crystal & space group & functional & result \\
\hline
zinc-blende CoO & F-43m & r2SCAN+U & elastic tensor component C11 165 GPa; elastic tensor component C12 133 GPa; elastic tensor component C44 63.0 GPa \\
monoclinic Co₂FeSe₄ & C2/m & r2SCAN & Co 3d PDOS at E_F (states/eV/Co atom) 0.30; Fe 3d PDOS at E_F (states/eV/Fe atom) 0.50; Se 4p PDOS at E_F (states/eV/Se atom) 0.17 \\
tetragonal TlSr₂MnO₅ & P4/mmm & r2SCAN+U & thallium electric field gradient (V_zz) -49.3 ×10²¹ V/m²; Tl quadrupolar asymmetry parameter η_Q 0.00; strontium electric field gradient (V_zz) -4.85 ×10²¹ V/m²; Sr quadrupolar asymmetry parameter η_Q 0.00; unsigned quadrupole coupling constant (QCC) of Sr 35.8 MHz; highest nuclear quadrupole resonance frequency of strontium 5.97 MHz \\
Ac2GeCl2 & P-3m1 & r2SCAN & r2SCAN band gap without spin-orbit coupling 0.87 eV \\